Simulation summary

MACE-MPA-0 (machine-learned potential) gives NbCoAl2 in I-4m2 a Voigt–Reuss–Hill shear modulus of 30.71 GPa, a polycrystalline Young's modulus (Hill) of 86.05 GPa, a c11 of 182.7 GPa, a c12 of 179.3 GPa, a c13 of 113.7 GPa and a c33 of 159.0 GPa.
CHGNet 0.3.0 (machine-learned potential) gives WGe2 (tungsten digermanide) in I4/mmm (-0.5% (100) biaxial strain) a volume of 15.5 A^3/atom.
rev-vdW-DF2 gives MgSnZn2O4 in Cm (+4.5% uniaxial strain along [001]) (remark: doubtful) a m_h* (harmonic average over directions) of 1.374 m0.
r2SCAN+SOC predicts that SnWO5 in Pmc21 (-2% [001] uniaxial strain) (remark: doubtful) has a m_h* (harmonic average over directions) of 4.332 m0.
LAK gives ScInN2 in R-3m a m_h* (harmonic average over directions) of 0.446 m0.
DFT (LDA) predicts that a 2D sheet of Mo2SeTe3 (both in-plane lattice constants changed by +1.5%) has a density of states N(E) averaged over approximately E_F ± 0.2 eV of 0.293 states/eV per atom, an energy relative to the unstrained structure of 5.222 meV atom⁻¹ and an average in-plane stress σ_2D (+ tensile, − compressive) of 3.096 N/m.
DFT-PBEsol predicts that SiGe7 in P3m1 has a volume of 22.5 A^3/atom.
DFT-PBEsol predicts that TiVCSi in R3m (constrained to the ZrVCSi lattice) has a density of states N(E) averaged over approximately E_F ± 0.2 eV of 0.935 states/eV per atom and a Fermi-surface average of v_F of 2.498 10⁵ m/s.
DFT-PBEsol gives SrSi2 in P4132 (+0.75% biaxial strain in the (001) plane) an energy relative to the unstrained structure of 0.532 meV atom⁻¹ and an average in-plane normal stress (+ tensile, − compressive) of 0.583 GPa.
MACE-MPA-0 (machine-learned potential) predicts that a 2D sheet of CaH2O2 (both in-plane lattice constants changed by +1.5%) has a lowest q = 0 optical phonon frequency ν_opt (minus sign if imaginary) of 246.2 cm^-1.
GW (G0W0 from PBE) gives zinc blende ZnS (at 3 gigapascals) a computed band gap of 3.32 eV. As measured, ZnS (sphalerite, F-43m) at ambient pressure has a band gap of 3.6 eV.
rev-vdW-DF2 gives SbTaSe4 in P-6m2 (-1% (0001) biaxial strain) a volume of 24.4 A^3/atom.
DFT-PBE gives HfTi3O8 in Cm (at 20 GPa) a volume of 11.3 A^3/atom.
DFT (LDA) predicts that spinel ZnSc2O4 has an electron effective mass m* of 0.43 m0.
DFT-PBE gives MgZn7O8 in Pm (+1.6% (010) biaxial strain, out-of-plane dimension fixed) an avg. NN distance r_NN of 2.019 Å, a shortest O–X distance (X in the first shell) of 2.000 Å and a d_max from O to its first coordination shell of 2.039 Å.
SevenNet-0 (machine-learned potential) predicts that SrCaTi2O6 in P4/mmm has a volume of 12.0 A^3/atom.